DFT results

With rev-vdW-DF2//r²SCAN+rVV10, we obtain for Si(111), with one H on each top Si atom, after replacing 5.2 H per nm² by F (1.15 nm² cell) (remark: r2SCAN+rVV10 missed its lab check on level shifts) a vacuum-level shift ΔE_vac from the unmodified surface, with the slab-interior potential as reference of 1.21 eV.
With r²SCAN+rVV10//rev-vdW-DF2, we obtain for CH3NH2_ad → CH3NH_ad + H_ad on RhSi(011) (MnP-type, Si-terminated, axes b < a < c) (remark: not checked against measurements) an energy change of the surface reaction, each species adsorbed on its own of 0.08 eV.
With rev-vdW-DF2//r²SCAN+rVV10, we obtain for NH3 adsorbed on a full inhibitor layer of bis(dimethylamino)dimethylsilane (bound by SiMe2(NMe2)2 + H* → SiC4H12N* + C2H7N; 0.7 per nm²) on methylated amorphous SiO2 (a model of SiOCH), with 2.8 Si-CH3 and 1.4 OH per nm² (1.45 nm² cell) (remark: r2SCAN+rVV10 missed its lab check on layers' densities and losses; one patch of a glass that a learned potential made; the slab may have a lower form) a molecular adsorption energy (negative if bound) of -0.34 eV.
Calculations on dissociative electron attachment to gas-phase IF6 yielding F⁻ and IF5 with r²SCAN-D4//ωB97X-D3(BJ) (remark: not checked against measurements) yield a thermochemical threshold at 0 K of -1.85 eV.
Calculations on Cl-doped amorphous In-Ga-O (one Cl_O, In:Ga = 3:1) (in place of an O atom that was bonded to four In atoms at 2.15, 2.16, 2.17 and 2.21 Å) with HISS (remark: a learned potential made the glass; not checked against measurements; one site in one model) yield a transition level (-/+) below E_c of -0.56 eV.
Calculations on anatase-type TiO2 with Ti-site co-doping by 1 La and 1 P per 8 formula units (lowest-energy config. found, stress σ = 0, s.g. P1) with r²SCAN+rVV10 (remark: not checked against measurements; the anatase cell is probably only metastable; the anatase cell is partly reconstructed) yield a shortest lattice parameter of 3.824 Å, a length of the intermediate cell axis of 3.873 Å, a longest unit-cell edge of 10.255 Å, a volume per f.u. of 37.75 Å³ and a Δr_max from ideal atomic positions of 1.65 Å.
Calculations on gaseous RuI⁺ (quintet, cation of: ruthenium monoiodide) with ωB97X-D3(BJ) yield a Ru-I internuclear distance of 2.428 Å.
Calculations on the aqueous conversion of [Cu(C2H7NO)(H2O)2]⁺ (T-shaped, singlet, ligand bound by 1 amine N, protonated at alcohol O) to [Cu(C2H7NO)(H2O)3]⁺ (seesaw, singlet, ligand bound by 1 amine N, protonated at alcohol O) (balanced by liquid water; ligand, in any protonation state: ethanolamine) with ωB97M-V/SMD//B3LYP-D4 with no outer waters (remark: not checked against measurements) yield a standard Gibbs free energy change at 25 °C of 12.1 kJ mol⁻¹.
Calculations on CrB-type nickel monoboride ((011) single crystal, transport along [100], fully diffuse surface scattering (p = 0)) with r²SCAN + a Boltzmann size-effect model (remark: not checked against measurements; its bulk resistivity comes from a calculation that missed its lab check) yield an electrical resistivity at T = 295 K for a square cross-section interconnect line with 5 nm width of 47.7 μΩ-cm, an electrical resistivity at T = 295 K for a square cross-section interconnect line with 10 nm width of 29.0 μΩ-cm and an electrical resistivity at T = 295 K for a square cross-section interconnect line with 20 nm width of 19.8 μΩ-cm.
Calculations on LuPd3 (Pm-3m) (r2SCAN structure) with HSE06 + Boltzmann transport with a constant mean free path (remark: the same calculation in r2SCAN missed its lab check) yield a 295 K Hall concentration (unsigned, from the mean Hall coefficient) of 4.51 ×10²² cm⁻³ and a μ_Hall/ℓ (T = 295 K, MFP ℓ in nm) of 0.873 cm²/(V s).
With HSE06//r²SCAN+rVV10, we obtain for the reaction O(g) → O(surface) on initially bare Ge(100), with buckled dimers (p(2×2)), after adsorbing 9.4 O per nm² (1.28 nm² cell) (remark: r2SCAN+rVV10 missed its lab check on metals; a rebuilt layer, which a real surface needn't reach) a ΔE_r averaged over coverage from 0 to this value of -5.35 eV.
With PBEsol ΔSCF on r²SCAN+rVV10 geometries, we obtain for a C atom (bonded to N and 2 C; one of 2 alike) of intact adsorbed benzotriazole on p(2×1)-O/Mo(110) (0.5 ML, threefold hollow) (at a coverage of 0.89/nm²) (remark: not checked against measurements) a core-level C 1s binding-energy shift (relative to C bonded to N and 2 C in gaseous benzotriazole, 1.38, 1.40 and 1.41 Å from its heavy neighbours, after adding the adsorbate-free surface's work function) of -0.41 eV.
With r²SCAN+rVV10, we obtain for a ferroelectric o-phase (Pca21) Hf0.5Zr0.5O2 (001) layer between two grounded W (110) contacts (8 cation planes thick, ordered alloy, bcc W strained to fit the film, single domain, polarization counted from cubic fluorite, with Si in place of all the outermost cations at its top interface, polarized away from the top interface, at the interface that the polarization points toward) (remark: not checked against measurements; an interface reacted) an interlayer spacing between the last cation layer of the film and the first electrode layer of 2.56 Å, a buckling of the interfacial electrode plane of 0.33 Å, a net Bader charge on the half of the electrode adjacent to the interface of -0.05 e/nm², an average Bader charge per O atom in the film's outermost O layer of -1.26 e and a largest outward offset of the film's O from its terminal cation layer of 0.91 Å.
With G0W0@r²SCAN + r²SCAN relaxation energies, we obtain for Bi at the Si position (BiSi) in β-silicon nitride (remark: spin-orbit coupling matters here, and is left out; a charge may not be stable; the host's gap may be too narrow; not converged with the cell's size; not checked against measurements) a donor level (0/+) above E_v of 2.14 eV and an acceptor ionization energy (-/0) of 2.11 eV.
Calculations on the gas-phase dissociative ionization e⁻ + PO(OMe)2 → PO(OMe) + OCH3⁺ (rearranged) + 2 e⁻ with ωB97M-V//ωB97X-D3(BJ) (remark: not checked against measurements) yield a thermochemical threshold at 0 K of 8.88 eV.
Calculations on a 4-layer MoS2 slab with stacking order AbA BcB CaC AbA (stacking listed bottom to top, anions in uppercase) with rev-vdW-DF2 (remark: not checked against measurements) yield a change in average atomic-site electrostatic potential from layer 1 to layer 2 (numbered from the bottom up) of -52.9 mV, a change in average atomic-site electrostatic potential from layer 2 to layer 3 (numbered from the bottom up) of -63.1 mV and a change in average atomic-site electrostatic potential from layer 3 to layer 4 (numbered from the bottom up) of -71.3 mV.